DFT results

orthorhombic Mo11V (space group No. 71) by r2SCAN+D3(BJ) -> volume 15.2 Å³/atom
tetragonal BiLa2SbTe2 (space group No. 115), manganese-on-bismuth substitution, 1 of 4 replaced by DFT (PBEsol) (remark: doubtful: the moment doesn't fit the electron count, so bands are partly filled on this k-mesh) -> net spin moment of the cell 4.297 μB, largest spin moment on one atom 4.072 μB
TaCo2Al (space group Fm-3m), Pb substituting for Al, 1 in 8 by r2SCAN meta-GGA -> density of states within about 0.4 eV of the Fermi level 0.184 states/eV per atom, spin polarisation near the Fermi level 97.35 %, net spin moment of the cell 17 μB, largest spin moment on one atom 1.228 μB
monoclinic ScYNa2Se4 (space group No. 10), neutral missing scandium atom, 32-atom simulation cell by HSE06 hybrid DFT (remark: doubtful) -> net spin moment of the cell 2.999 μB
trigonal Mo4W2Nb3 (space group No. 164) by HSE06 hybrid DFT (remark: doubtful) -> density of states within about 0.2 eV of the Fermi level 0.450 states/eV per atom
rhombohedral Mn3RhTe8 (space group No. 166) by r2SCAN+rVV10 -> density of states within about 0.4 eV of the Fermi level 0.395 states/eV per atom, spin polarisation near the Fermi level 40.55 %, largest spin moment on one atom 3.616 μB
tetragonal Sc4CSn2 (space group No. 139), nitrogen-on-carbon substitution, 1 of 5 replaced by r2SCAN+SOC -> calculated gap between filled and empty levels 0.000 eV
rhombohedral Cd3MgSTe3(11-20) (space group No. 160), 4.5 Å slab by HSE06 hybrid DFT -> surface energy 0.21 J/m2